Computed values

DD-PBE0 on HSE06 geometries run on 4H-SiC [P63mc], interstitial Si, 4H polytype, charge -1, spin 1/2, about C1 symmetry, nucleus: Si with 4 C at 1.88 to 1.92 Å, 2.91 Å from the atom with the most spin (remark: this charge is never the stable one; the isotropic part lacks core polarization) finished: isotropic ²⁹Si hyperfine coupling a = -4.60 MHz, axial ²⁹Si hyperfine coupling b (A∥ = a + 2b) = -1.30 MHz
PBEsol on HSE06 geometries run on Si, chlorine at a substitutional site, charge +2, spin 1/2, about C2v symmetry, nucleus: Si with 3 Si at 2.31 to 2.32 Å, with the most spin, mean of 2 alike (remark: another electronic state than HSE06's; the isotropic part lacks core polarization) finished: isotropic ²⁹Si hyperfine coupling a = -6.46 MHz, axial ²⁹Si hyperfine coupling b (A∥ = a + 2b) = -3.35 MHz